(10-10) Zr2Co3Al surface (P63/mmc), 8.7 Å film by HSE03 (remark: doubtful: it includes the strain energy of another functional's geometry) -> surface energy 2.4 J/m2
RhPt2 (I4/mmm), neutral H_i, 27-atom cell, Pt-rich by hybrid DFT (HSE06) (remark: doubtful: it includes the strain energy of another functional's geometry) -> formation energy 0.6 eV
Pt2GeSi (Pmc21), neutral Pt vacancy (site 3 of 4), 32-atom cell by rMS-RPBEl -> density of states within about 0.4 eV of the Fermi level 0.268 states/eV per atom
VSn3SSe7 (Cm) by DFT-LDA (remark: doubtful: it includes the strain energy of another functional's geometry) -> formation energy -0.3 eV/atom
CrMn2Ni (Fm-3m) by MEAM (force field) -> shear modulus (Hill average) 34.58 GPa, Young's modulus (Hill average) 96.76 GPa, elastic constant C11 166.6 GPa, elastic constant C12 156.2 GPa, elastic constant C44 91.96 GPa, Poisson's ratio (Hill average) 0.399
γ-gallium(II) selenide (R3m), Co_Se (site 2 of 2), 1 in 14 by r2SCAN+rVV10 -> net spin moment of the cell 1 μB, largest spin moment on one atom 1.573 μB
(110) Ti3FeIr2 surface (P4/mmm), 10.3 Å film by DFT-LDA -> work function 4.6 eV
Cs2Li4AsSb (Pmm2), neutral Sb vacancy, 32-atom cell, from the pure elements by SOGGA -> formation energy 3.3 eV
FeAl2 (P4/mmm), Zn_Fe, 1 in 8 by PBEsol+DMFT -> largest lasting moment of a d shell in the paramagnet 0.615 μB, largest instantaneous moment of a d shell 1.736 μB
RhCu2Al4 (Cmmm), neutral Cu_Rh, 42-atom cell, from the pure elements by DFT (PBEsol) -> formation energy 2.0 eV
CaAlSi (I41md), Ga substituting for Si, 1 in 10 by optB88-vdW -> density of states within about 0.4 eV of the Fermi level 0.383 states/eV per atom
ScCo4Au (F-43m), Zn_Au, 1 in 4 by DFT (PBEsol) -> density of states within about 0.4 eV of the Fermi level 1.211 states/eV per atom, spin polarisation near the Fermi level -68.22 %, net spin moment of the cell 21.09 μB, largest spin moment on one atom 1.426 μB